Calculated properties

O2Ru (No. 136), interstitial F, fluorine in its most stable position, adjacent to 3 Ru and 4 O, with off-site displacement of host O by r2SCAN meta-GGA (remark: run without spin, though r2SCAN would give the crystal moments) → d_min(F-Ru) 2.04 Å, d_min(F-O) 2.09 Å, F offset from the closest perfect-lattice O position (a vacancy) 1.39 Å
Ru (P63/mmc), Cl-F pair (Cl off-centre on a vacant Ru site and F off-centre on a vacant Ru site), 96-site supercell, 2.42 Å apart, on lattice sites 2.65 Å apart, sharing no host neighbours, Cl beside 4 Ru, F beside 2 Ru by r2SCAN meta-GGA → d_min(F-Ru) 2.07 Å, off-center displacement of F 0.82 Å